According to DD-PBE0 on HSE06 geometries, interstitial W in wurtzite GaN [P63mc] (charge +3, spin 1/2, about Cs symmetry, nucleus: Ga with 4 N at 1.86 to 2.12 Å and 1 Ga at 2.48 Å, 3.29 Å from the atom with the most spin, mean of 2 alike) (remark: the isotropic part lacks core polarization) has an isotropic hf interaction constant a of ⁶⁹Ga of 81.5 MHz and a b(⁶⁹Ga) (axial hf term, A∥ = a + 2b) of 3.61 MHz.